Simulation summary

Q: What does GGA-PBEsol give for ordered Sn$_{0.75}$Ge$_{0.25}$O$_2$ (Cmmm, no. 65) (+1% [010] uniaxial strain)?
A: The harmonic mean of the directional hole effective masses is 1.422 m_0, the elastic strain energy is 1.089 meV per atom and the tension-positive uniaxial stress is 3.463 GPa.

Q: What does HSE06@PBE give for ZrHf$_2$O$_6$ (C222, no. 21)?
A: The calculated band gap E$_g$ is 6.07 eV.